Calculated properties

Q: What does r2SCAN+D4 give for Se [#152] (remark: doubtful: it relaxed to a cell whose proportions differ from the given one's by over 8%)?
A: The energy relative to the C2/m structure is -199.8 meV/atom.

Q: What does PBE give for InTe [#160] (remark: doubtful: it includes the strain energy of another functional's geometry)?
A: The energy relative to the C2/m structure is -49.52 meV/atom.

Q: What does LAK give for ordered In₀.₅Ga₀.₅ [#221] (remark: doubtful: it includes the strain energy of another functional's geometry)?
A: The energy relative to the C2/m structure is 29.30 meV/atom.

Q: What does PBEsol give for ordered Hf₀.₅Zr₀.₅O₂ [#65] (remark: doubtful: it includes the strain energy of another functional's geometry)?
A: The energy relative to the C2/m structure is 6.38 meV/atom.

Q: What does MACE-MPA-0 (machine-learned potential) give for TiO [#187]?
A: The energy relative to the C2/m structure is 129.2 meV/atom.

Task: estimate the rigid-ion Morse (force field) result for Al2O3 [R3m].
Answer: energy relative to the C2/m structure 88.30 meV/atom

Task: estimate the optB88-vdW result for IrCu [#166] (remark: doubtful: it includes the strain energy of another functional's geometry).
Answer: energy relative to the C2/m structure -330.8 meV/atom

Task: estimate the MACE-MPA-0 (machine-learned potential) result for Ga₂O₃ [#148].
Answer: energy relative to the C2/m structure 85.57 meV/atom

Q: What does PET-OMat-S (machine-learned potential) give for NbAs₂ [#12] (starting from the C2 structure)?
A: The energy relative to the C2/m structure is 0.00 meV/atom.

Task: estimate the PBE result for BiI [#221] (remark: doubtful: it includes the strain energy of another functional's geometry).
Answer: energy relative to the C2/m structure 567.8 meV/atom

Q: What does PBEsol+U give for MgZnO2 [R-3m]?
A: The energy relative to the C2/m structure is 3.82 meV/atom.

Task: estimate the revTPSS result for anatase TiO₂ (remark: doubtful: it includes the strain energy of another functional's geometry).
Answer: energy relative to the C2/m structure -11.30 meV/atom

Task: estimate the PBEsol result for ilmenite-type LiNbO₃.
Answer: energy relative to the C2/m structure -23.74 meV/atom